Calculated properties

indium gallium zinc oxide (C2/m, #12), temperature: 300, carriers: electrons, doping: 19 / r²SCAN / AMSET-calculated n-type mobility at 300 K along the axis with the second-highest mobility 272 cm2/V·s / ratio of POP to total scattering rate for electrons in the pristine crystal at T = 300 K 98 % / 1/τ_POP (electrons, pure crystal, 300 K) 26.5 per ps / μ_n from AMSET at 300 K and 10¹⁹ electrons/cm³ 178 cm2/V·s / electron conductivity σ_n at 300 K (10¹⁹ electrons/cm³, AMSET) 286 S/cm / (S²σ)_max along the best-performing axis (n-type, T = 300 K, AMSET) 3.6 μW/(cm K²)
LiNbO3-type zinc metastannate (R3c, #161), temperature: 300, carriers: electrons, doping: 19 / r²SCAN / AMSET-calculated n-type mobility at 300 K along the axis with the second-highest mobility 192 cm2/V·s / ratio of POP to total scattering rate for electrons in the pristine crystal at T = 300 K 95 % / 1/τ_POP (electrons, pure crystal, 300 K) 36.9 per ps / μ_n from AMSET at 300 K and 10¹⁹ electrons/cm³ 183 cm2/V·s / electron conductivity σ_n at 300 K (10¹⁹ electrons/cm³, AMSET) 293 S/cm / (S²σ)_max along the best-performing axis (n-type, T = 300 K, AMSET) 3.2 μW/(cm K²)
CdZn2Se3 (Cc, #9), temperature: 300, carriers: electrons, doping: 19 / r²SCAN / AMSET-calculated n-type mobility at 300 K along the axis with the second-highest mobility 457 cm2/V·s / ratio of POP to total scattering rate for electrons in the pristine crystal at T = 300 K 98 % / 1/τ_POP (electrons, pure crystal, 300 K) 30.0 per ps / μ_n from AMSET at 300 K and 10¹⁹ electrons/cm³ 433 cm2/V·s / electron conductivity σ_n at 300 K (10¹⁹ electrons/cm³, AMSET) 694 S/cm / (S²σ)_max along the best-performing axis (n-type, T = 300 K, AMSET) 5.7 μW/(cm K²)
Ag3SbS4 (Pmn2_1, #31), temperature: 300, carriers: electrons, doping: 19 / r²SCAN / AMSET-calculated n-type mobility at 300 K along the axis with the second-highest mobility 394 cm2/V·s / ratio of POP to total scattering rate for electrons in the pristine crystal at T = 300 K 90 % / 1/τ_POP (electrons, pure crystal, 300 K) 24.9 per ps / μ_n from AMSET at 300 K and 10¹⁹ electrons/cm³ 337 cm2/V·s / electron conductivity σ_n at 300 K (10¹⁹ electrons/cm³, AMSET) 540 S/cm / (S²σ)_max along the best-performing axis (n-type, T = 300 K, AMSET) 6.4 μW/(cm K²)
ordered Cd0.8Zn0.2S (I-4, #82), temperature: 300, carriers: electrons, doping: 19 / r²SCAN / AMSET-calculated n-type mobility at 300 K along the axis with the second-highest mobility 270 cm2/V·s / ratio of POP to total scattering rate for electrons in the pristine crystal at T = 300 K 93 % / 1/τ_POP (electrons, pure crystal, 300 K) 35.2 per ps / μ_n from AMSET at 300 K and 10¹⁹ electrons/cm³ 258 cm2/V·s / electron conductivity σ_n at 300 K (10¹⁹ electrons/cm³, AMSET) 413 S/cm / (S²σ)_max along the best-performing axis (n-type, T = 300 K, AMSET) 4.7 μW/(cm K²)